Computed values

We ran DFT (PBEsol) on LiVPtZn (F-43m) (on the lattice of LiNbPtZn) and found that its bulk modulus B0 is 103 GPa. When Fe3Zn (R-3m) is calculated with PET-OMat-S (machine-learned potential), the bulk modulus B0 is 141 GPa. Measurements on NaAlSiO4 (calcium ferrite type, Pnma) find a bulk modulus of 220 GPa (K' = 4.1, compression to 40 GPa). When NaAlSiO4 (I-4) is calculated with DFT (PBEsol), the bulk modulus B0 is 57 GPa. We ran PET-OMat-S (machine-learned potential) on CoCu (R-3m) and found that its bulk modulus B0 is 169 GPa. When TiNiGe (P-62m) is calculated with PET-OMat-S (machine-learned potential), the bulk modulus B0 is 153 GPa. When Na2BeGeP2 (P3m1) is calculated with DFT (LDA), the bulk modulus B0 is 51 GPa. We ran DFT (PBEsol) on Ba2SrCaTe4 (P2/m) and found that its bulk modulus B0 is 35 GPa. We ran MACE-MPA-0 (machine-learned potential) on Cd2TiO4 (P4322) and found that its bulk modulus B0 is 133 GPa. We ran DFT (PBEsol) on LaTaN2O (P3221) and found that its bulk modulus B0 is 218 GPa. Experiment gives GaSb (F-43m) a bulk modulus of 56 GPa (polycrystal, 298 K). We ran DFT (PBEsol) on GaSb (Pa-3) and found that its bulk modulus B0 is 52 GPa. When La6CoSn2 (P-62m) is calculated with DFT (PBEsol), the bulk modulus B0 is 50 GPa. When Mg6TiO8 (Fm-3m) is calculated with rigid-ion Morse (force field), the bulk modulus B0 is 141 GPa. We ran WC on ScInTe2 (P-3m1) and found that its bulk modulus B0 is 38 GPa. We ran DFT (r2SCAN) on Sr2SnTe3 (P-3m1) and found that its bulk modulus B0 is 37 GPa. We ran PET-OMat-S (machine-learned potential) on Ti2RuGe2 (P4/mbm) and found that its bulk modulus B0 is 148 GPa. We ran MACE-MPA-0 (machine-learned potential) on ordered Ti0.75Hf0.25C (Cmmm) and found that its bulk modulus B0 is 251 GPa.